Computed values

With DFT (r2SCAN), we obtain for F11 Ir2 Rb1 [Ibam] a sizes of spin moments (with spin-orbit coupling, Ir) of 0.74 μB.
Calculations on Eu1 O6 Pa2 [P-3m1] with hybrid DFT (HSE06) yield a calculated band gap of 0.26 eV.
With DFT (r2SCAN), we obtain for Pd1 Rh1 Sb2 Sr1 [P4/nmm] a nearest neighbours (Rh–Sb) of 2.62 Å, a nearest neighbours (Pd–Sb) of 2.71 Å and a nearest neighbours (Sr–Pd) of 3.47 Å.
Calculations on Co9 Mg2 Sc1 [R-3m] with DFT (r2SCAN) yield a log moment slope with log volume of 0.59 and a hydrostatic bulk modulus of 140 GPa.
Calculations on LaMgRh [Pnma] with DFT (r2SCAN) yield an energy of formation of -0.62 eV per atom.
Calculations on VCo4Al5 [P4/mmm] with DFT (r2SCAN) yield a field gradient Vzz (V) of 0.14 ×10²¹ V/m², a field gradient's asymmetry (V) of 0.00, a quadrupole coupling size (V) of 0.174 MHz and a highest NQR line (V) of 0.037 MHz.
Calculations on the 193Ir Mössbauer effect in Fe4 Ir5 Ru1 [P4/mmm] with DFT (r2SCAN) yield a mean isomer shift against Ir metal of 0.62 mm/s.
Calculations on C10H32CoN6O16S2 [P-1] with r2SCAN+U+rVV10 shifted to the HSE06 gap yield an onset of direct absorption at 1 per μm of 4.31 eV, a calculated onset above band gap of 0.74 eV, an onset of direct absorption at 10 per μm of 4.38 eV, a direct absorption at 589 nm of 0.00 per μm and an efficiency of an ideal solar cell 0.5 μm thick by direct absorption of 0.0 %.